Simulation summary

hydroxylated α-Al2O3(0001), with 15.3 bridging OH per nm², reaction O-SiH(NMe2)2* + H2O → O-SiH(NMe2)(OH)* + HNMe2 (co-reactant's ligand exchange; following O-H* + SiH(NMe2)3 → O-SiH(NMe2)2* + HNMe2; the grafted Si is bonded to one O of the surface), 1.37 nm² cell / transition-state theory on r2SCAN+rVV10 (remark: this method missed its lab check on barriers; a higher saddle may lie on the way) / log10 reaction rate (s⁻¹ per free site, from the gas, 1 Torr, 100 °C) -15.2 / log10 reaction rate (s⁻¹ per free site, from the gas, 1 Torr, 200 °C) -11.6 / log10 reaction rate (s⁻¹ per free site, from the gas, 1 Torr, 300 °C) -9.2 / log10 reaction rate (s⁻¹ per free site, from the gas, 1 Torr, 400 °C) -7.5 / log10(kf/s⁻¹) at 100 °C starting from the adsorbed pre-reaction complex -13.6 / log10(kf/s⁻¹) at 200 °C starting from the adsorbed pre-reaction complex -8.2